compound	method	remark	log10 of an upper bound on the reaction probability per collision (100 °C, high-pressure limit)	log10 of an upper bound on the reaction probability per collision (200 °C, high-pressure limit)	log10 of an upper bound on the reaction probability per collision (300 °C, high-pressure limit)	log10 of an upper bound on the reaction probability per collision (400 °C, high-pressure limit)
protolytic elimination of HCl from Ni(OH)Cl + H₂O to form Ni(OH)₂ in the gas phase	collision-limit rate theory on ωB97M-V//ωB97X-D3(BJ)	this method missed its lab check on rates; no saddle was found, and the real rate may be far lower	-11.1	-8.9	-7.4	-6.4